Calculated properties

When interstitial C near the interface of SiO2 on 4H-SiC(1-100) (1.1 Å into the amorphous SiO2 from interface 1, bonded to 1 C + 1 O at charge +2, bonded to 1 O at charge -2) is calculated with HSE06 hybrid DFT (remark: one site in one model; includes a wider rearrangement of the stack; its rebonding leaves an atom further out short of a bond; this method missed its lab check), the transition level above valence band of 4H-SiC (+1/0) is 1.50 eV, the transition level below conduction band of 4H-SiC (+1/0) is 1.63 eV, the transition level above valence band of amorphous SiO2 (+1/0) is 3.68 eV, the transition level below conduction band of amorphous SiO2 (+1/0) is 3.79 eV, the transition level above valence band of 4H-SiC (0/-1) is 2.77 eV and the transition level below conduction band of 4H-SiC (0/-1) is 0.36 eV.